{"compound": "In3CuP2S2", "space_group": "P-4m2", "system": "(001) surface plane, terminated by half a plane of Cu, with S beneath", "method": "r2SCAN meta-GGA", "tensile surface stress averaged over directions [N/m]": -0.2}
{"compound": "alpha-Al2O3", "space_group": "R-3c", "system": "pair made of a silicon atom occupying an aluminum lattice site and a zinc atom occupying an aluminum lattice site", "method": "HSE06 hybrid DFT", "metastable transition level above valence band (-1/-2) [eV]": 6.63, "metastable transition level below conduction band (-1/-2) [eV]": 1.48}